Computed values

With r²SCAN, we obtain for an ordered alloy with Os on 1 of 16 Cu sites in Cu in Fm-3m (neutral Cu15Os cell of symmetry Im-3m, in tension along [110], other stresses relaxed) (remark: run without spin, though a magnetic state lies lower at the highest stress) a ΔV/V0 at 1% tensile strain of 0.3 %, a ΔV/V0 at 2.5% tensile strain of 0.7 %, a ΔV/V0 at 5% tensile strain of 1.1 %, a ΔV/V0 at 6.2% tensile strain of 1.2 %, a ΔV/V0 at 6.7% tensile strain of 1.3 % and a ΔV/V0 at 7.5% tensile strain of 1.3 %.